## bare α-Al2O3(1-102), Hf atom (bonded to 4 Cl, and to 2 O of the surface) of intact adsorbed HfCl4, coverage 0.82 per nm²
r2SCAN on r2SCAN+rVV10 geometries results
ground-state Bader charge of Hf: 2.47 e
Bader charge on Hf in the core-hole state, including the charge of the hole: 2.48 e
adsorbate's uptake of Bader electrons in response to core ionisation (overstates the charge transfer): 0.37

## clean (-111) face of HfO2 in the monoclinic phase, surface Hf atom (bonded to 6 O, and to Se of the adsorbate; 1.3 Å below the adsorbate-free surface's top heavy atom; one of 2 alike) beside reacted H2Se (split into HSe (on Hf) and H (on O)), surface concentration Γ = 0.76 nm⁻²
r2SCAN on r2SCAN+rVV10 geometries results
remark: other products may be lower
ground-state Bader charge of Hf: 2.58 e
Bader charge on Hf in the core-hole state, including the charge of the hole: 2.65 e
spread of the Hf 4f7/2 initial-state shifts across like atoms (highest minus lowest): 0.07 eV